Computed values

wurtzite ZnSe (P6_3mc, No. 186) by TASK => calculated widest DOS gap near the Fermi level E_F 2.930 eV, calculated electronic gap between occupied and empty levels 2.930 eV; vs observed: band gap = 2.8 eV (wurtzite, 300 K, direct)